According to PET-MAD-S 1.6 (machine-learned potential), MoRu [P-6m2] (+0.8% biaxial strain in the (0001) plane) has a volume of 14.7 Å³ per atom.